Simulation summary

Formula & Symmetry & Method & Result \\
\hline
Ba2IrO4 & P4/mmm & DFT (r2SCAN) & valence-band separation E$_{v1}$ − E$_{v2}$ within the VBM spin channel 0.47 eV \\
Pt$_{12}$AgSb$_{3}$ & P4/mmm & DFT (r2SCAN) & minimum Pt–Sb interatomic distance 2.71 Å; shortest Pt–Pt distance 2.81 Å; minimum Pt–Ag interatomic distance 2.83 Å \\
BaAl$_{2}$Sb$_{2}$ & R-3m & r2SCAN+rVV10 & shortest Al–Al distance 2.54 Å; minimum Al–Sb interatomic distance 2.75 Å; minimum Ba–Sb interatomic distance 3.48 Å \\
NpH2Br6 & Pnnm & r2SCAN+rVV10 & V$_{zz}$(H) 0.56 ×10²¹ V/m²; H quadrupolar asymmetry parameter η$_{Q}$ 0.03; magnitude of the H quadrupole coupling constant 0.039 MHz; highest nuclear quadrupole resonance frequency of hydrogen 0.029 MHz \\